Calculated properties

Compound  Space group  Case  Functional  Remark  Result
CdSnSTe  R3m  -  AM05  -  calculated band gap 0.0 eV
Pt3Ag5  Cmmm  -  DFT (r2SCAN)  -  volume 16 Å³ per atom
LaSc2O4  Cmcm  -  hybrid DFT (HSE06)  -  energy of formation -3.4 eV per atom
Ir5Ni  P4/mmm  -  DFT (r2SCAN)  -  density of states within about 0.2 eV of the Fermi level 0.945 states/eV per atom
TiAlO3  R3m  -  DFT-PBEsol  doubtful: the cell is unstable against strain in DFT  elastic constant C11 248.0 GPa; elastic constant C12 93.48 GPa; elastic constant C13 48.55 GPa; elastic constant C33 269.0 GPa; elastic constant C44 -32.29 GPa
C8H8Cl4  P21/c  -  r2SCAN+D3(BJ)  -  volume 12 Å³ per atom
Sb4MnSe8  R-3m  biaxially strained by +1.6% in the (0001) plane  hybrid DFT (HSE06)  doubtful: the run may have ended in a false, metastable or unconverged electronic or spin state  net moment 0.3 μB per atom
Ti3SnO8  P2  -  GFN1-xTB (tight binding)  -  volume 9 Å³ per atom
MnFeRhGe  F-43m  biaxially strained by -1.6% in the (111) plane  DFT-PBEsol  -  net moment 1.0 μB per atom
In4Pb  P-3m1  -  PBEsol+D3  -  volume 26 Å³ per atom
Pd5Co2Sn  I4/mmm  -  DFT (r2SCAN)  -  bulk modulus 168 GPa
C4H3Cl2NS  P21/c  pressurized to 6 GPa  TASK  -  calculated smallest direct gap 3.276 eV
ZrW2C2  Immm  -  PET-MAD-S 1.6 (machine-learned potential)  -  lowest optical phonon at the zone centre (negative if imaginary) 145.3 cm⁻¹
Ba3IrO6  C2/m  biaxially strained by +1.2% in the (010) plane  DFT (r2SCAN)  -  calculated band gap 0.5 eV
PdS  P63/mmc  +1% biaxial strain in the (0001) plane  DFT-PBEsol  -  lowest optical phonon at the zone centre (negative if imaginary) 80.81 cm⁻¹
Rb2K2MgBi2  R-3m  -  hybrid DFT (HSE06)  -  calculated band gap 0.7 eV